Calculated properties

At the DFT-r2SCAN level, BaHfTe₂ (R-3, rhombohedral) shows a heat of formation of -1.3 eV per atom.
According to r²SCAN+rVV10, NbV7Te8 (C2/m) has a maximum local magnetic moment of 2.55 Bohr magnetons and a μ_0M of 0.00 T.